Compound & Case & Method & Widest C–Si–O angle [deg] & Minimum N-Si-O angle [deg] & Widest N–Si–O angle [deg] & O-Si-O bond angle (min.) [deg] & Widest angle at silicon between two Si–O bonds [deg] \\
\hline
gaseous Si(OMe)3(dmp)⁺ & doublet, cation of: (3-dimethylaminopropyl)trimethoxysilane & ωB97X-D3(BJ) & 113 & 56 & 170 & 106 & 113 \\